First-principles data

Calculations on perovskite CaTiO₃:Na,F (1 Na_Ca + 1 F_O per 8 f.u.) (unstressed, most stable arrangement identified, Pm space group) with r2SCAN+rVV10 (remark: not checked against measurements) yield an effective coordination number of Na of 6.8, a largest displacement of Na from its ideal site of 0.14 Å, a mean bond length of Ti of 1.944 Å, a shortest bond of Ti of 1.855 Å, an effective coordination number of Ti of 5.8 and a largest displacement of Ti from its ideal site of 0.14 Å.